crystal, space group, system, method, atomic volume [Å^3/atom]
LuSbSe, "I4/mmm, #139", -, DFT-PBEsol, 24
TiPt₆Pd, "P4/mmm, #123", 15 GPa, HISS, 14